{"compound": "MnFePdNi", "space_group": "Pmmm", "method": "LDA", "magnetic moment per atom [μB per atom]": 0.0}
{"compound": "Fe3Pt", "space_group": "P4/mmm", "method": "AM05", "magnetic moment per atom [μB per atom]": 2.2, "measured": "Fe3Pt (Cu3Au type, Pm-3m): saturation moment per atom = 2.24 μB (0 K, ordered state)"}